Calculated properties

LAK on r2SCAN geometries gives a Ga atom (bonded to 4 O at 1.83 to 1.91 Å) in amorphous Ga-Zn oxide (Ga:Zn = 2:1) (defect-free, quenched sample 1) (remark: such values missed their lab check; a learned potential made the glass) a C_Q(⁷¹Ga) of -9.6 MHz. DFT (r2SCAN) gives a Ga atom (bonded to 5 O; 2.51 Å from the defect) at an O vacancy holding two H (charge +2; as one H on metal and a hydroxyl; the missing O was bonded to 2 In and 1 Zn; nearest metals In at 2.0 Å, In at 2.3 Å, Zn at 2.7 Å, Ga at 3.4 Å and Ga at 3.6 Å) in InGaZnO4 with an amorphous structure (remark: such values missed their lab check; a learned potential made the glass; the structure isn't a minimum in HSE06) a C_Q(⁷¹Ga) of 8.8 MHz and an asymmetry parameter η of the electric field gradient tensor of 0.63. HSE06 on r2SCAN geometries predicts that a Ga atom (bonded to 5 O; 3.37 Å from the defect) at an O vacancy holding one H (charge -1; as H on metal; the missing O was bonded to 1 Ga and 2 Zn; nearest metals Zn at 1.6 Å, Ga at 1.6 Å, Zn at 2.2 Å, Zn at 2.6 Å and In at 3.3 Å) in amorphous mixed oxide of indium, gallium and zinc in the atomic proportions 2:1:1 (remark: such values missed their lab check; a learned potential made the glass; the structure isn't a minimum in HSE06; it may ionize in a larger cell; metals trap two of the electrons, and in HSE06 such forms are almost never as stable as charge +1) has a C_Q(⁷¹Ga) of 14.5 MHz. LAK on r2SCAN geometries predicts that a Ga atom (bonded to 5 O at 1.87 to 2.00 Å) in In-Ga-O in the amorphous phase (In:Ga at. ratio 1:1) (quenched, defect-free, sample ID 2) (remark: such values missed their lab check; a learned potential made the glass) has a C_Q(⁷¹Ga) of 30.3 MHz. LAK on r2SCAN geometries predicts that a Ga atom (bonded to 4 O at 1.83 to 1.88 Å) in In-Ga-O in the amorphous phase (In:Ga at. ratio 1:2) (quenched, defect-free, sample ID 2) (remark: such values missed their lab check; a learned potential made the glass) has a C_Q(⁷¹Ga) of 12.4 MHz. DFT (r2SCAN) predicts that a Ga atom (bonded to 4 O at 1.81 to 1.88 Å) in amorphous mixed oxide of indium, gallium and zinc in the atomic proportions 2:1:2 (quenched, defect-free, sample ID 2) (remark: such values missed their lab check; a learned potential made the glass) has a C_Q(⁷¹Ga) of -11.5 MHz and an asymmetry parameter η of the electric field gradient tensor of 0.53. DFT (r2SCAN) predicts that a Ga atom (bonded to 4 O; 3.14 Å from the defect) at an O vacancy holding two H (charge +2; as one H on metal and a hydroxyl; the missing O was bonded to 1 In, 2 Ga and 1 Zn; nearest metals Ga at 1.7 Å, Ga at 2.2 Å, In at 2.4 Å, Zn at 2.5 Å and Zn at 3.6 Å) in amorphous mixed oxide of indium, gallium and zinc in the atomic proportions 1:2:1 (remark: such values missed their lab check; a learned potential made the glass) has a C_Q(⁷¹Ga) of -8.8 MHz and an asymmetry parameter η of the electric field gradient tensor of 0.28. LAK on r2SCAN geometries predicts that a Ga atom (neighbours O at 1.84, 1.86, 1.99, 2.01 and 2.11 Å; nearest metal Ga at 2.83 Å; 3.4 Å from the defect) at interstitial H (charge +1; as a hydroxyl; nearest metals Ga at 2.4 Å, Ga at 2.6 Å, Ga at 2.6 Å, Ga at 2.8 Å and Ga at 3.4 Å) in Ga-Zn-O in the amorphous phase (Ga:Zn at. ratio 5:1) (remark: such values missed their lab check; a learned potential made the glass; includes a lasting rearrangement of the glass) has a C_Q(⁷¹Ga) of -17.3 MHz and an asymmetry parameter η of the electric field gradient tensor of 0.83. HSE06 on r2SCAN geometries predicts that a Ga atom (with a share of the trapped electrons; neighbours O at 1.86, 1.87 and 1.90 Å; nearest metal In at 2.57 Å; 1.85 Å from the defect) at an O vacancy holding one H (charge -1; as H on metal; the missing O was bonded to 2 In, 1 Ga and 1 Zn; nearest metals Ga at 1.9 Å, Zn at 1.9 Å, In at 2.1 Å, In at 2.3 Å and In at 3.7 Å) in amorphous mixed oxide of indium, gallium and zinc in the atomic proportions 3:1:2 (remark: such values missed their lab check; a learned potential made the glass; metals trap two of the electrons, and in HSE06 such forms are almost never as stable as charge +1) has a C_Q(⁷¹Ga) of -13.2 MHz and an asymmetry parameter η of the electric field gradient tensor of 0.77. HSE06 on r2SCAN geometries predicts that a Ga atom (bonded to 5 O at 1.88 to 2.08 Å) in amorphous In-Ga-Zn oxide (In:Ga:Zn = 2:3:1) (defect-free, quenched sample 1) (remark: such values missed their lab check; a learned potential made the glass) has a C_Q(⁷¹Ga) of 16.8 MHz. HSE06 on r2SCAN geometries gives a Ga atom (with a share of the trapped electrons; neighbours O at 1.98, 2.04, 2.06 and 2.09 Å; nearest metal Zn at 2.57 Å; 1.59 Å from the defect) at an O vacancy (charge 0; the missing O was bonded to 1 In, 1 Ga and 2 Zn; nearest metals Ga at 1.6 Å, Zn at 1.7 Å, In at 2.4 Å, Zn at 2.6 Å and Zn at 3.3 Å) in amorphous mixed oxide of indium, gallium and zinc in the atomic proportions 1:1:4 (remark: such values missed their lab check; a learned potential made the glass) a C_Q(⁷¹Ga) of 23.4 MHz and an asymmetry parameter η of the electric field gradient tensor of 0.37. DFT (r2SCAN) predicts that a Ga atom (bonded to 5 O; 3.87 Å from the defect) at interstitial H (charge -1; as a hydroxyl; nearest metals Ga at 2.6 Å, Ga at 2.6 Å, Ga at 2.8 Å, Ga at 2.9 Å and Ga at 3.1 Å) in Ga2O3 with an amorphous structure (remark: such values missed their lab check; a learned potential made the glass; metals trap two of the electrons, and in HSE06 such forms are almost never as stable as charge +1; includes a lasting rearrangement of the glass) has a C_Q(⁷¹Ga) of 8.4 MHz and an asymmetry parameter η of the electric field gradient tensor of 0.39. LAK on r2SCAN geometries gives a Ga atom (neighbours O at 1.83, 1.85, 1.97 and 2.23 Å; H at 1.56 Å; nearest metal Zn at 3.02 Å; 1.56 Å from the defect) at an O vacancy holding two H (charge 0; as two H on metals; the missing O was bonded to 2 Ga and 1 Zn; nearest metals Ga at 1.9 Å, Ga at 2.0 Å, Zn at 2.2 Å, Ga at 3.1 Å and Ga at 3.2 Å) in amorphous mixed oxide of indium, gallium and zinc in the atomic proportions 1:3:2 (remark: such values missed their lab check; a learned potential made the glass) a C_Q(⁷¹Ga) of 26.5 MHz and an asymmetry parameter η of the electric field gradient tensor of 0.78. LAK on r2SCAN geometries predicts that a Ga atom (bonded to 5 O; 3.76 Å from the defect) at interstitial H (charge -1; as a hydroxyl; nearest metals In at 2.3 Å, Zn at 2.4 Å, In at 2.6 Å, In at 2.7 Å and In at 3.4 Å) in amorphous mixed oxide of indium, gallium and zinc in the atomic proportions 4:1:1 (remark: such values missed their lab check; a learned potential made the glass; it may ionize in a larger cell; metals trap two of the electrons, and in HSE06 such forms are almost never as stable as charge +1; includes a lasting rearrangement of the glass) has a C_Q(⁷¹Ga) of 16.2 MHz. DFT (r2SCAN) gives a Ga atom (bonded to 4 O at 1.81 to 1.87 Å) in amorphous In-Ga-Zn oxide (In:Ga:Zn = 4:2:3) (defect-free, quenched sample 6) (remark: such values missed their lab check; a learned potential made the glass) a C_Q(⁷¹Ga) of 12.5 MHz and an asymmetry parameter η of the electric field gradient tensor of 0.63. HSE06 on r2SCAN geometries predicts that a Ga atom (bonded to 4 O at 1.83 to 1.89 Å) in amorphous mixed oxide of indium, gallium and zinc in the atomic proportions 1:1:2 (quenched, defect-free, sample ID 5) (remark: such values missed their lab check; a learned potential made the glass) has a C_Q(⁷¹Ga) of -22.1 MHz. LAK on r2SCAN geometries predicts that a Ga atom (neighbours O at 1.85, 1.85 and 1.86 Å; H at 1.59 Å; nearest metal Ga at 3.22 Å; 1.59 Å from the defect) at an O vacancy holding one H (charge +1; as H on metal; the missing O was bonded to 2 In, 1 Ga and 1 Zn; nearest metals Ga at 1.9 Å, In at 2.4 Å, In at 2.5 Å, Zn at 2.6 Å and In at 3.4 Å) in amorphous mixed oxide of indium, gallium and zinc in the atomic proportions 3:1:1 (remark: such values missed their lab check; a learned potential made the glass) has a C_Q(⁷¹Ga) of 10.8 MHz and an asymmetry parameter η of the electric field gradient tensor of 0.52.